{"formula": "GeSe2 in non-crystalline form", "case": "one triplet O2 molecule, most stable site in a single supercell, center 3.32 Å from the nearest unperturbed host atom, shortest guest–host distance d(O–Se) = 3.17 Å, static", "xc": "r2SCAN+rVV10", "remark": "a learned potential made the glass; the search can miss sites where the gas takes an electron or reacts", "harmonic vibrational frequency of the guest's highest mode with the glass atoms frozen [cm⁻¹]": 1560, "ω_harm of the guest (2nd highest mode, fixed host) [cm⁻¹]": 110, "3rd highest guest harmonic frequency in the frozen-host approximation [cm⁻¹]": 100, "4th highest harmonic frequency of the guest (host atoms fixed) [cm⁻¹]": 70, "5th highest harmonic frequency of the guest (host atoms fixed) [cm⁻¹]": 60, "6th highest harmonic frequency of the guest (host atoms fixed) [cm⁻¹]": 40}